DFT results

Crystal	System	Functional	Minimum adsorbate–surface C–Ir distance [Å]	Longest intra-adsorbate C-C bond length [Å]	Length of the longest C-H bond within the adsorbed species [Å]
CHCHC adsorbed on Ir(211) precovered with 5.5 O per nm²	1.09 nm² cell	rev-vdW-DF2	1.98	1.45	1.10